Simulation summary

When AsMn2P(010) [Pmc21] (5.9 Å slab) is calculated with PBEsol, the total magnetic moment per atom is 1.0 μB/atom.
We ran revPBE on iron on the gallium site (Fe_Ga) (site 1 of 2) in Ga2InN3 [P63mc] (1/12 substitution) and found that its net spin magnetization integrated over the cell is 5 μ_B and its maximum atom-resolved spin moment is 3.901 μ_B.
We ran PBE on AsNbPTa(010) [Imm2] (3.4 Å slab) and found that its E_vac − E_CBM is 4.8 eV.
We ran LDA on BiKPb [Imma] (remark: doubtful: the k-mesh, or the interpolation on it, may be too coarse) and found that its D(E) averaged from about 0.4 eV below to about 0.4 eV above EF is 0.420 states/eV per atom.
When hafnium on the zirconium site (Hf_Zr) in N2TiZr [R-3m] (1/7 substitution) is calculated with PBE, the D(E) averaged from about 0.4 eV below to about 0.4 eV above EF is 0.384 states/eV per atom.
When a (100) thin film of NbO4Ti (~10 Å thick ({110} of the parent tetragonal lattice)) is calculated with PBEsol, the vacuum work function is 4.8 eV.
We ran r2SCAN on ilmenite CdO3Sn [R-3] and found that its cell volume per atom is 13 Å³ per atom.
We ran WC+SOC on a free-standing 2D crystal of Se8Sn2TiZr [P2/m] (2 ML) and found that its D(E) averaged from about 0.2 eV below to about 0.2 eV above EF is 0.248 states/eV per atom.
When Si-III(110) (7.1 Å film with H-terminated surfaces) is calculated with MACE-MPA-0 (machine-learned potential), the surface energy γ relative to the bulk crystal and gas-phase H2 is -0.045 J/m^2.
We ran PBEsol on a (110) thin film of HgSe (~9 Å thick, outermost Se replaced by Te) and found that its ionization energy is 4.8 eV.
When Hg2Na(10-10) [P6/mmm] (4.5 Å slab) is calculated with PBE (remark: doubtful), the D(E) averaged from about 0.2 eV below to about 0.2 eV above EF is 0.298 states/eV per atom.
When bismuth on the tin site (Bi_Sn) (next to 6 S) in SSeSn [P3m1] (1/8 substitution) is calculated with PET-OMat-S (machine-learned potential) (remark: doubtful: it includes the strain energy of another functional's geometry), the ΔE_sub is 0.9 eV.
We ran PBEsol on a (010) film of GaAl2N3 (about 14 Å thick ({110} on the underlying cubic axes), with In for the outermost Al) and found that its E_vac − E_CBM is 4.3 eV.
When HfPtSe3Te [P3m1] is calculated with PBE+D3(BJ), the D(E) averaged from about 0.4 eV below to about 0.4 eV above EF is 0.225 states/eV per atom.
When bulk SZn (zinc blende, F-43m) is measured, the band gap is 3.68 eV (direct, bulk). We ran PBEsol on 15R-SZn(11-20) (3.8 Å slab) and found that its calculated minimum direct energy gap is 2.986 eV.
Measurements on Si3N4 (amorphous) find a band gap of 5.0 eV (approximate value). When β-Si3N4 [P63/m] is calculated with HSE06@PBE, the calculated E_gap is 5.8 eV.